solid-to-gas conversion of 1/4 W4Cl16S4 into WCl4S, molecular crystal, space group P21/c, 2 formula units per primitive cell by rev-vdW-DF2 (remark: this method missed its lab check on differences between like compounds; probably too high, as the crystal has no thermal expansion or disorder) → sublimation entropy at 298 K and 1 bar 187 J/(mol K)
WS2 (4 ML, layer sequence AbA BcB CbC BcB), sites lettered from the bottom, anions in capitals by rev-vdW-DF2 with spin-orbit coupling (remark: not checked against measurements) → mean electrostatic potential at layer 2's atoms minus layer 1's (from the bottom) -51.8 mV, mean electrostatic potential at layer 3's atoms minus layer 2's (from the bottom) -1.0 mV, mean electrostatic potential at layer 4's atoms minus layer 3's (from the bottom) -8.1 mV
a-InGaZnO4 at a low density of 4.75 g/cm³, O vacancy (charge +1; the missing O was bonded to 1 In and 2 Ga; nearest metals Ga at 1.9 Å, In at 2.2 Å, Ga at 2.6 Å, Zn at 3.2 Å and Zn at 3.3 Å) by HSE06 hybrid DFT (remark: not checked against measurements; a learned potential made the glass) → energy relative to the mean of the two neighbouring charge states (positive if this form is never stable) 0.64 eV
the aqueous cleavage of the Si-Si bond of Si(SiH3)(OH)2-SiH3 (a cluster model of silicon) by OH⁻ with N(CH3)4⁺, 3 further explicit waters, etchant at 1 mol/L, its parts already together, associative path by ωB97M-V/SMD//B3LYP-D4 (remark: this method missed its lab check; the change with temperature is unreliable) → Gibbs energy barrier at 80 °C (largest rise from the reactants or any minimum reached first) 55.1 kJ/mol, log10 of the Eyring rate per bond in s⁻¹ (80 °C, 1 mol/L of preassociated etchant) 4.7
monoclinic (P21/c) Hf0.5Zr0.5O2 with La on 6.25% of the cation sites and compensating vacancies on 1.56% of the O sites, clamped to the polar phase's (001) plane at +2% biaxial strain, in its own lowest orientation, one quasi-random Hf15Zr15La2O63 cell by r²SCAN+rVV10 (remark: not checked against measurements) → mean static permittivity (at fixed strain) 19.8, static permittivity normal to the film (at fixed strain, with its long axis in the film's plane and its twofold axis in the film's plane) 23.0, mean optical permittivity 4.68, lowest principal static permittivity (at fixed strain) 16.7, middle principal static permittivity (at fixed strain) 19.6, highest principal static permittivity (at fixed strain) 23.1
reaction Rh(acac)(cod)* → Rh(cyclo[CH2CH2CHCHCH2CHCHCH])(acac)* + H* on Rh(111) precovered with 0.6 acac per nm², 1.57 nm² cell, acac: acetylacetonate, cod: 1,5-cyclooctadiene by harmonic transition-state theory on optB88-vdW//rev-vdW-DF2 (remark: the same calculation in rev-vdW-DF2 missed its lab check on clean surfaces' barriers; may be too fast, as any rise to the separated fragments isn't counted) → log10 of the forward rate constant in s⁻¹ (200 °C) 6.3, log10 of the forward rate constant in s⁻¹ (300 °C) 7.6, log10 of the forward rate constant in s⁻¹ (400 °C) 8.4, log10 of the reaction probability per collision from the gas (300 °C, if the layer doesn't block it) 0.0
amorphous In-Ga-Zn oxide (In:Ga:Zn = 5:1:3), O atom (bonded to 2 In and 1 Ga; 3.20 Å from the defect) at interstitial H (charge +1; as a hydroxyl; nearest metals Ga at 2.4 Å, Zn at 2.5 Å, Zn at 2.6 Å, Zn at 3.1 Å and Ga at 3.2 Å) by LAK on r²SCAN geometries (remark: such values missed their lab check; a learned potential made the glass; includes a lasting rearrangement of the glass) → quadrupole coupling C_Q of ¹⁷O 4.20 MHz
amorphous SiO2 surface bearing 4.1 OH groups per nm², reaction O-H* + Mo(cht)(CO)3 → O-Mo(CO)3(cht·H)* (Mo(cht)(CO)3 = tricarbonyl(cycloheptatriene)molybdenum) at a full inhibitor layer of (dimethylamino)trimethylsilane (bound by SiMe3(NMe2) + H* → SiC3H9* + C2H7N; 2.8 per nm²), 1.45 nm² cell, gas at 10 Pa by transition-state theory on HSE06-D3(BJ)//r²SCAN+rVV10 (remark: not checked against measurements; an upper limit; from a constrained structure, not a true saddle; one patch of a glass that a learned potential made; the slab has a lower form; the true top may be higher; with estimated vibrations) → Arrhenius activation energy of the reaction from the adsorbed state (250 °C) 2.42 eV, log10 of the rate constant of the reaction from the adsorbed state in s⁻¹ (250 °C) -10.7, log10 of the reaction probability per collision (250 °C) -23.4
Ti(CH3C(CH2)CH3)(CH3)Cl2 surface species on the Al-terminated (110) facet of Al3Ti by rev-vdW-DF2 → longest Ti-Cl bond length within the adsorbate 2.48 Å
gas-phase dissociative electron attachment e⁻ + Ti(NH2)2(NMe2)2 → Ti(NH2)(NMe2)2 + NH2⁻ by ωB97M-V//ωB97X-D3(BJ) (remark: not checked against measurements) → thermochemical threshold energy at 0 K 2.99 eV
HZO in No. 2, substitutional C impurity at the Hf site, an ordered alloy by DD-RSH-CAM → transition level above valence band (0/-2) 5.50 eV, transition level below conduction band (0/-2) 1.02 eV
non-crystalline In-Zn oxide of metal composition In:Zn = 5:1, In atom (bonded to 6 O; 3.63 Å from the defect) at an O vacancy (charge +2; the missing O was bonded to 3 In and 1 Zn; nearest metals Zn at 2.5 Å, In at 2.6 Å, In at 2.7 Å, In at 2.7 Å and In at 3.0 Å) by LAK on r²SCAN geometries (remark: such values missed their lab check, which had only other elements; a learned potential made the glass; the sign means little, as η is near 1) → quadrupole coupling C_Q of ¹¹⁵In -219 MHz
clean (111) facet of Cu, reaction HfCp(NMe2)3 → C11H22HfN3* + H* (by C-H scission; HfCp(NMe2)3 = (cyclopentadienyl)tris(dimethylamido)hafnium) at a full inhibitor layer of butanethiol (bound by BuSH → C4H9S* + ½ H2; 6.1 per nm²), less one molecule per cell,, 1.48 nm² cell, gas at 10 Pa by transition-state theory on r²SCAN+rVV10 (remark: not checked against measurements; a product has no bond to the surface, and might desorb; a surface atom is drawn up, over an unknown barrier; an unconfirmed saddle; with estimated vibrations) → log10 of the reverse rate constant in s⁻¹ (250 °C) 11.9
clean (110) facet of Mo, reaction MoO2Cl2 → MoO2Cl* + Cl*, 1.12 nm² cell by optB88-vdW//r²SCAN+rVV10 (remark: not checked against measurements; other bonds change too) → reaction energy (from the separated reactants to the adsorbed products, with the surface annealed) -5.30 eV
Ir(CH2CHCH2)2* on Ir(111) by rev-vdW-DF2 → shortest bond from adsorbate Ir to surface Ir 2.45 Å, shortest bond from adsorbate C to surface Ir 2.13 Å, longest Ir-C bond length within the adsorbate 2.17 Å, longest C-C bond length within the adsorbate 1.50 Å
solid Ru(C5H7O3)3 (C5H7O3 has SMILES COC(=O)C=C(C)[O-]), molecular crystal, space group P-1, 2 formula units per primitive cell, hypothetical packing copied from the Al analogue by rev-vdW-DF2 (remark: this method missed its lab check on differences between like compounds; this functional's sublimation energies depend on the pseudopotentials) → static sublimation energy (no vibrations) 145.4 kJ/mol, sublimation enthalpy at 298 K (estimated as the static energy minus 2RT) 140.5 kJ/mol, energy to separate the crystal into unrelaxed molecules 152.5 kJ/mol, energy change of a free molecule on relaxing from its shape in the crystal -7.1 kJ/mol